Simulation summary

[RPBE//r²SCAN+rVV10] α-cristobalite SiO2(101) at a surface fluorine density of 4.9 nm⁻², etch step (*O)2SiF2 + Cl(g) → (*O)SiClF2 + *O• (Cl• breaking the Si-O back bond, from the Si side; once the site has reacted with 1 HF), cell area 1.63 nm² (remark: r2SCAN+rVV10 missed its lab check on barriers; semilocal DFT tends to lower or remove radicals' barriers): activation barrier (from the adsorbed state) = 1.11 eV, reverse barrier = 0.40 eV, overall barrier (largest rise from any state to a later one) = 1.24 eV
[HSE06-D3(BJ)//r²SCAN+rVV10] Ge(100)-(2×1), with one SH and one H on each dimer, and every SH on the same side of the row, etch step (*Ge)2(*GeH)Ge(SH) + HF(g) + HF(g) → (*Ge)2GeF(SH) + *GeH2 + HF(g) (HF breaking the Ge-Ge dimer bond, with a second HF as the proton's relay), at a site where one Ge atom starts bonded to S at 2.26, Ge at 2.45, Ge at 2.46, Ge at 2.50 Å, 1.28 nm² cell (remark: r2SCAN+rVV10 missed its lab check on barriers; the relay never takes the proton): activation barrier (from the adsorbed state) = 1.76 eV, transition-state energy (relative to the separated reactants) = 0.90 eV, reverse barrier (from the adsorbed products) = 1.55 eV
[RPBE//r²SCAN+rVV10] Si(100)-(2×1):Cl with one Cl on each dimer atom, etch step (*Si)2SiCl2 + Br(g) → (*Si)SiBrCl2 + *Si• (Br• breaking the Si-Si back bond; once the site has reacted with 1 Cl2), cell area 1.18 nm² (remark: r2SCAN+rVV10 missed its lab check on barriers; includes the strain of a crowded layer; semilocal DFT tends to lower or remove radicals' barriers; the path was followed in a higher electronic state): activation barrier (from the adsorbed state) = 0.50 eV, reverse barrier = 1.54 eV
[RPBE//r²SCAN+rVV10] amorphous Si3N4 with 4.3 NH2 and 4.3 NH per nm², etch step (*N)2(*NH)Si(NH2) + HF(g) + H2O(g) → (*N)(*NH)SiF(NH2) + *NH + H2O(g) (HF breaking the Si-N back bond (to *N), with H2O as the proton's relay), at the Si that starts bonded to N at 1.71, N at 1.71, N at 1.81 and N at 1.85 Å, whose 1.81 Å bond breaks, 1.16 nm² cell (remark: r2SCAN+rVV10 missed its lab check on barriers; a lower path may exist; its edge-sharing tetrahedra may be unusually reactive; one patch of a glass that a learned potential made; one site of one small amorphous model; the surface is metastable, as it has a lower form): activation barrier (from the adsorbed state) = 1.55 eV, transition-state energy (relative to the separated reactants) = 0.53 eV, reverse barrier (from the adsorbed products) = 1.22 eV
[RPBE//r²SCAN+rVV10] otherwise H-covered diamond(110), reaction H(g) + CH3* → CH4(g) (abstraction by a radical) at a surface C atom, a neighbouring C bears H, 1.07 nm² cell (remark: r2SCAN+rVV10 missed its lab check on barriers): activation barrier (from the adsorbed state) = 0.75 eV, transition-state energy (relative to the separated reactants) = 0.79 eV, reverse barrier (from the adsorbed products) = 3.18 eV, overall barrier (largest rise from any state to a later one, desorption included) = 0.79 eV
[rev-vdW-DF2//r²SCAN+rVV10] GaP (001) 2x2 with H surface termination, reaction GaCl3(g) + H* → GaCl2* + HCl(g) (exchange with a surface group; the molecule's Cl atom bonds to the surface group's H atom, and the rest of the molecule stays on the surface) at a surface P atom, H coverage of one per dimer, A = 1.18 nm² (remark: not checked against measurements; no saddle was found): activation barrier (from the adsorbed state) = 1.94 eV
[rev-vdW-DF2//r²SCAN+rVV10] clean InP(111)A-(2×2) surface, reaction CBr4(g) → CBr3* + Br* (dissociative adsorption; CBr3 goes to the P atom and Br to the In atom) at two bonded surface atoms (bare In and bare P), surface supercell of 1.80 nm² (remark: r2SCAN+rVV10 missed its lab check on barriers; a spin crossing wasn't calculated): activation barrier (from the adsorbed state) = 0.26 eV, transition-state energy (relative to the separated reactants) = -0.24 eV, reverse barrier = 0.90 eV, overall barrier (largest rise from any state to a later one) = 0.26 eV
[r²SCAN+rVV10] hydroxylated α-phase Al2O3(0001) at 15.3 bridging OH per nm², reaction O-H* + SiI4 → O-SiI3* + HI (first ligand exchange), simulation cell of area 1.37 nm² (remark: this method missed its lab check on barriers): activation barrier (from the adsorbed state) = 1.34 eV, transition-state energy (relative to the separated reactants) = 0.73 eV, reverse barrier (from an intermediate) = 1.60 eV, overall barrier (largest rise from any state to a later one, desorption included) = 1.34 eV
[HSE06-D3(BJ)//r²SCAN+rVV10] otherwise clean GaAs(111)A-2×2, reaction Cl* + H* → HCl(g) (recombinative desorption) at two bonded surface atoms (Ga-Cl and As-H), 1.66 nm² cell (remark: r2SCAN+rVV10 missed its lab check on barriers): activation barrier = 1.18 eV, reverse barrier (from the adsorbed products) = 0.35 eV
[HSE06-D3(BJ)//r²SCAN+rVV10 with a CCSD(T) cluster correction] otherwise H-covered Si(110), reaction SnH3* + H* → SnH2* + H2(g) (elimination from an adsorbed fragment; the group's H leaves with the other site's H) at two bonded surface atoms (Ge-SnH3 and Ge-H), 1.25 nm² cell (remark: not checked against measurements): activation barrier = 1.83 eV